Simulation summary

We ran r2SCAN+rVV10 on a single Ag adatom on clean InP(110) and found that its distance to the nearest P atom (at the easiest hop's saddle) is 2.52 Å, its height above the clean surface's outermost atom (at the easiest hop's saddle) is 0.49 Å, its Bader charge (at the easiest hop's saddle) is 0.01 e and its magnitude of its Hirshfeld spin moment (at the easiest hop's saddle) is 0.27 μB.